DFT results

At the r2SCAN level, a Zn atom (bonded to 4 O; 3.77 Å from the defect) at interstitial H (charge -1; as H on metal; nearest metals In at 1.8 Å, Ga at 1.9 Å, Zn at 2.5 Å, Zn at 3.2 Å and In at 3.3 Å) in amorphous In-Ga-Zn oxide (In:Ga:Zn = 2:1:3) (remark: such values missed their lab check; a learned potential made the glass; usually not the lowest form at this charge; includes a lasting rearrangement of the glass) shows a C_Q(⁶⁷Zn) of 13.8 MHz and an EFG tensor asymmetry of 0.69.
At the HSE06 on r²SCAN geometries level, a Zn atom (bonded to 4 O; 3.76 Å from the defect) at an O vacancy (charge 0; the missing O was bonded to 1 Ga and 2 Zn; nearest metals Ga at 1.5 Å, Zn at 1.6 Å, Zn at 1.8 Å, Zn at 2.9 Å and Zn at 3.8 Å) in amorphous GaZnO_x (Ga/Zn = 1/1) (remark: such values missed their lab check; a learned potential made the glass; the sign means little, as η is near 1) shows a C_Q(⁶⁷Zn) of -10.8 MHz.
At the HSE06 on r²SCAN geometries level, a Zn atom (bonded to 4 O; 3.06 Å from the defect) at interstitial H (charge +1; as a hydroxyl; nearest metals Ga at 2.4 Å, Ga at 2.4 Å, Zn at 2.4 Å, Ga at 2.8 Å and Zn at 3.1 Å) in amorphous multicomponent oxide with In, Ga and Zn cations in a mole ratio of 1:4:1 (remark: such values missed their lab check; a learned potential made the glass) shows a C_Q(⁶⁷Zn) of 18.3 MHz.
According to r2SCAN, a Zn atom (bonded to 4 O; 2.64 Å from the defect) at interstitial H (charge -1; as a hydroxyl; nearest metals Zn at 2.4 Å, Zn at 2.4 Å, Zn at 2.5 Å, Zn at 2.6 Å and Zn at 2.6 Å) in amorphous InZnO_x (In/Zn = 1/5) (remark: such values missed their lab check; a learned potential made the glass; it may ionize in a larger cell; metals trap two of the electrons, and in HSE06 such forms are almost never as stable as charge +1; includes a lasting rearrangement of the glass; the sign means little, as η is near 1) has a C_Q(⁶⁷Zn) of 21.0 MHz and an EFG tensor asymmetry of 0.90.
According to LAK on r²SCAN geometries, a Zn atom (bonded to 4 O at 1.92 to 2.02 Å) in amorphous multicomponent oxide with In, Ga and Zn cations in a mole ratio of 1:3:6 (sample 5, generated by quenching, no defect introduced) (remark: such values missed their lab check; a learned potential made the glass) has a C_Q(⁶⁷Zn) of 24.1 MHz.
At the HSE06 on r²SCAN geometries level, a Zn atom (bonded to 4 O; 3.81 Å from the defect) at an O vacancy holding one H (charge -1; as H on metal; the missing O was bonded to 4 Zn; nearest metals Zn at 1.8 Å, Zn at 1.8 Å, Zn at 2.0 Å, Zn at 2.2 Å and Ga at 3.1 Å) in amorphous GaZnO_x (Ga/Zn = 1/2) (remark: such values missed their lab check; a learned potential made the glass; it may ionize in a larger cell; metals trap two of the electrons, and in HSE06 such forms are almost never as stable as charge +1) shows a C_Q(⁶⁷Zn) of -4.4 MHz.
According to r2SCAN, a Zn atom (bonded to 4 O; 3.85 Å from the defect) at an O vacancy (charge +2; the missing O was bonded to 1 Ga and 2 Zn; nearest metals Ga at 2.4 Å, Zn at 2.7 Å, Zn at 2.7 Å, Zn at 2.7 Å and Zn at 2.8 Å) in amorphous GaZnO_x (Ga/Zn = 1/5) (remark: such values missed their lab check; a learned potential made the glass) has a C_Q(⁶⁷Zn) of -16.6 MHz and an EFG tensor asymmetry of 0.72.
According to HSE06 on r²SCAN geometries, a Zn atom (bonded to 4 O and 1 H; to 4 O without the defect; 2.19 Å from the defect) at interstitial H (charge -1; as H on metal; nearest metals In at 1.7 Å, Zn at 2.2 Å, Ga at 3.0 Å, In at 3.1 Å and In at 3.5 Å) in amorphous In-Ga-Zn oxide (In:Ga:Zn = 10:1:1) (remark: such values missed their lab check; a learned potential made the glass; usually not the lowest form at this charge; includes a lasting rearrangement of the glass) has a C_Q(⁶⁷Zn) of -17.4 MHz.
At the HSE06 on r²SCAN geometries level, a Zn atom (bonded to 4 O; 2.64 Å from the defect) at interstitial H (charge -1; as a hydroxyl; nearest metals Ga at 2.5 Å, In at 2.6 Å, Zn at 2.6 Å, Zn at 3.0 Å and In at 3.1 Å) in amorphous In-Ga-Zn oxide (In:Ga:Zn = 3:2:1) (remark: such values missed their lab check; a learned potential made the glass; it may ionize in a larger cell; metals trap two of the electrons, and in HSE06 such forms are almost never as stable as charge +1; includes a lasting rearrangement of the glass) shows a C_Q(⁶⁷Zn) of 27.4 MHz.
At the r2SCAN level, a Zn atom (bonded to 4 O; 3.66 Å from the defect) at an O vacancy holding two H (charge +2; as one H on metal and a hydroxyl; the missing O was bonded to 1 In and 2 Zn; nearest metals Zn at 1.7 Å, In at 2.1 Å, Zn at 2.5 Å, In at 3.4 Å and In at 3.5 Å) in amorphous In-Zn oxide (In:Zn = 2:1) (remark: such values missed their lab check; a learned potential made the glass) shows a C_Q(⁶⁷Zn) of -13.5 MHz and an EFG tensor asymmetry of 0.55.
At the r2SCAN level, a Zn atom (bonded to 4 O; 3.97 Å from the defect) at an O vacancy with one H 2.3 Å away (charge +1; as H on metal; the missing O was bonded to 1 In, 1 Ga and 2 Zn; the metals nearest to the vacant site are Ga at 2.0 Å, Zn at 2.2 Å, Zn at 2.4 Å, In at 3.0 Å and Ga at 3.1 Å) in InGaZnO4 (amorphous) (remark: such values missed their lab check; a learned potential made the glass; the sign means little, as η is near 1) shows a C_Q(⁶⁷Zn) of 18.3 MHz and an EFG tensor asymmetry of 0.91.
According to HSE06 on r²SCAN geometries, a Zn atom (bonded to 5 O; 2.83 Å from the defect) at two interstitial H from a split H2 (charge 0; as one H on metal and a hydroxyl; the metals nearest to either H are Zn at 1.6 Å, In at 2.7 Å, In at 2.8 Å, Zn at 2.8 Å and In at 3.1 Å) in amorphous multicomponent oxide with In, Ga and Zn cations in a mole ratio of 2:1:2 (remark: such values missed their lab check; a learned potential made the glass) has a C_Q(⁶⁷Zn) of 20.6 MHz.
According to LAK on r²SCAN geometries, a Zn atom (bonded to 5 O; to 4 O without the defect; 3.49 Å from the defect) at an O vacancy (charge 0; the missing O was bonded to 1 In and 2 Ga; nearest metals Ga at 1.1 Å, Ga at 1.7 Å, In at 2.6 Å, In at 3.0 Å and Zn at 3.3 Å) in amorphous multicomponent oxide with In, Ga and Zn cations in a mole ratio of 2:1:1 (remark: such values missed their lab check; a learned potential made the glass) has a C_Q(⁶⁷Zn) of -31.3 MHz.
At the HSE06 on r²SCAN geometries level, a Zn atom (bonded to 4 O; 2.80 Å from the defect) at interstitial H (charge +1; as a hydroxyl; nearest metals Zn at 2.3 Å, Ga at 2.4 Å, Zn at 2.8 Å, Ga at 3.0 Å and Ga at 3.1 Å) in amorphous GaZnO_x (Ga/Zn = 2/1) (remark: such values missed their lab check; a learned potential made the glass) shows a C_Q(⁶⁷Zn) of -9.3 MHz.
At the HSE06 on r²SCAN geometries level, a Zn atom (bonded to 4 O; 3.97 Å from the defect) at an O vacancy holding one H (charge +1; as H on metal; the missing O was bonded to 2 In and 1 Zn; nearest metals Zn at 1.8 Å, In at 2.0 Å, In at 2.3 Å, In at 3.2 Å and Zn at 3.5 Å) in amorphous InZnO_x (In/Zn = 1/2) (remark: such values missed their lab check; a learned potential made the glass) shows a C_Q(⁶⁷Zn) of 32.8 MHz.
According to HSE06 on r²SCAN geometries, a Zn atom (bonded to 4 O; 2.73 Å from the defect) at an O vacancy with one H 2.1 Å away (charge -1; as H on metal; the missing O was bonded to 1 In and 3 Zn; the metals nearest to the vacant site are Zn at 1.6 Å, Zn at 1.9 Å, In at 2.0 Å, Zn at 2.7 Å and Zn at 3.3 Å) in amorphous multicomponent oxide with In, Ga and Zn cations in a mole ratio of 3:1:1 (remark: such values missed their lab check; a learned potential made the glass; it may ionize in a larger cell; metals trap two of the electrons, and in HSE06 such forms are almost never as stable as charge +1) has a C_Q(⁶⁷Zn) of 27.5 MHz.
At the LAK on r²SCAN geometries level, a Zn atom (bonded to 4 O at 1.88 to 2.05 Å) in amorphous multicomponent oxide with In, Ga and Zn cations in a mole ratio of 4:1:1 (sample 7, generated by quenching, no defect introduced) (remark: such values missed their lab check; a learned potential made the glass) shows a C_Q(⁶⁷Zn) of 21.8 MHz.
At the HSE06 on r²SCAN geometries level, a Zn atom (neighbours O at 1.86, 1.94, 1.97 and 2.06 Å; nearest metal In at 2.96 Å; 2.44 Å from the defect) at interstitial H (charge +1; as a hydroxyl; nearest metals Zn at 2.4 Å, Zn at 2.4 Å, Zn at 2.6 Å, Zn at 2.6 Å and In at 2.6 Å) in amorphous InZnO_x (In/Zn = 1/3) (remark: such values missed their lab check; a learned potential made the glass) shows a C_Q(⁶⁷Zn) of 25.6 MHz and an EFG tensor asymmetry of 0.70.
At the HSE06 on r²SCAN geometries level, a Zn atom (bonded to 4 O; 3.44 Å from the defect) at an O vacancy with one H 3.8 Å away (charge -1; as H on metal; the missing O was bonded to 1 In, 1 Ga and 2 Zn; the metals nearest to the vacant site are Zn at 1.6 Å, In at 1.6 Å, Zn at 2.1 Å, Zn at 2.4 Å and Ga at 2.9 Å) in amorphous multicomponent oxide with In, Ga and Zn cations in a mole ratio of 1:1:4 (remark: such values missed their lab check; a learned potential made the glass; it may ionize in a larger cell; metals trap two of the electrons, and in HSE06 such forms are almost never as stable as charge +1; the sign means little, as η is near 1) shows a C_Q(⁶⁷Zn) of -24.5 MHz.
At the HSE06 on r²SCAN geometries level, a Zn atom (with a share of the trapped electrons; neighbours O at 1.99, 2.03 and 2.07 Å; nearest metal Ga at 2.49 Å; 1.48 Å from the defect) at an O vacancy with one H 3.6 Å away (charge -1; as H on metal; the missing O was bonded to 3 In and 1 Ga; the metals nearest to the vacant site are Zn at 1.5 Å, Ga at 1.6 Å, In at 2.5 Å, Zn at 2.8 Å and Zn at 3.5 Å) in amorphous multicomponent oxide with In, Ga and Zn cations in a mole ratio of 3:1:2 (remark: such values missed their lab check; a learned potential made the glass; it may ionize in a larger cell; metals trap two of the electrons, and in HSE06 such forms are almost never as stable as charge +1) shows a C_Q(⁶⁷Zn) of -13.7 MHz and an EFG tensor asymmetry of 0.34.
According to HSE06 on r²SCAN geometries, a Zn atom (bonded to 3 O and 1 H; to 4 O without the defect; 1.75 Å from the defect) at an O vacancy holding one H (charge +1; as H on metal; the missing O was bonded to 4 Zn; nearest metals Zn at 1.9 Å, Zn at 1.9 Å, Zn at 1.9 Å, Zn at 2.2 Å and Ga at 3.4 Å) in amorphous multicomponent oxide with In, Ga and Zn cations in a mole ratio of 5:1:6 (remark: such values missed their lab check; a learned potential made the glass) has a C_Q(⁶⁷Zn) of -22.1 MHz.
At the LAK on r²SCAN geometries level, a Zn atom (bonded to 4 O at 1.94 to 2.00 Å) in amorphous InZnO_x (In/Zn = 1/1) (sample 6, generated by quenching, no defect introduced) (remark: such values missed their lab check; a learned potential made the glass) shows a C_Q(⁶⁷Zn) of 30.1 MHz.
At the HSE06 on r²SCAN geometries level, a Zn atom (neighbours O at 2.02, 2.03, 2.03 and 2.17 Å; H at 1.83 Å; nearest metal Zn at 2.96 Å; 1.83 Å from the defect) at interstitial H (charge -1; as H on metal; nearest metals Zn at 1.8 Å, In at 2.0 Å, Zn at 2.6 Å, Ga at 2.8 Å and Ga at 2.9 Å) in amorphous multicomponent oxide with In, Ga and Zn cations in a mole ratio of 1:3:2 (remark: such values missed their lab check; a learned potential made the glass; usually not the lowest form at this charge) shows a C_Q(⁶⁷Zn) of -7.8 MHz and an EFG tensor asymmetry of 0.27.